Within vdW-DF-cx, In3Cu7Pt8 (Cmmm) is found to have a volume of 14 Å³ per atom.